First-principles data

formula, symmetry, case, method, remark, result
In₄SiO₈, "C2/m, No. 12", -, WC, doubtful, hole effective mass (harmonic mean over directions) 3.422 m₀
Zn₂Cu₂Mg₃P₄, "P-3m1, No. 164", -1.6% axial strain in the [11-20] direction, AM05, -, D(E) averaged from about 0.4 eV below to about 0.4 eV above EF 0.068 states/eV per atom
ZnLi₂SiSe₂Te₂, "C2, No. 5", -, PET-OMAD-S+D3(BJ) (machine-learned potential), -, lowest optical-branch frequency at the BZ center (negative for an imaginary mode) 55.71 1/cm
BeNi2Si, P4/mmm, -, vdW-DF2, -, calculated electronic band gap 0.0 eV
GeC, "P-4m2, No. 115", cell parameters taken from SiC, r2SCAN, -, mean distance to the closest neighbouring atom 1.798 Å; average distance from the Ge site to its 2 nearest neighbors 1.876 Å
SO₂, "Aea2, No. 41", at a pressure of 2 GPa, rev-vdW-DF2, -, electron effective mass m* 1.96 m₀
Ga₂Ti₆O, "Fm-3m, No. 225", -, r2SCAN, -, Voigt–Reuss–Hill shear modulus 60.38 GPa; modulus of elasticity (Hill average) 159.2 GPa; single-crystal elastic constant C11 183.9 GPa; single-crystal elastic constant C12 126.8 GPa; single-crystal elastic constant C44 99.15 GPa; Poisson's ratio (Voigt–Reuss–Hill average) 0.318
BiHfBa₂O₆, "P-1, No. 2", biaxially strained by -1.6% in the (010) plane, PBEsol, -, "D(E) averaged from about 0.2 eV below to about 0.2 eV above EF 0.247 states/eV per atom; strain energy 5.581 meV per atom; average in-plane normal stress (+ tensile, − compressive) -3.581 GPa"
C₇H₄BrNO, "P2₁, No. 4", at a pressure of 4 GPa, GW (G₀W₀@PBEsol), -, calculated lowest direct bandgap 4.481 eV
RbHgTlCl6, P312, -, PBEsol, -, Voigt–Reuss–Hill shear modulus 4.27 GPa; modulus of elasticity (Hill average) 11.68 GPa; single-crystal elastic constant C11 29.60 GPa; single-crystal elastic constant C12 19.16 GPa; single-crystal elastic constant C13 10.61 GPa
Co2Cu3In5, P3m1, at 4 GPa, r2SCAN, -, volume change -5.073 %
Ti₃SnPb₂O₉, "Cmmm, No. 65", -, HSE06, -, calculated electronic band gap 2.4 eV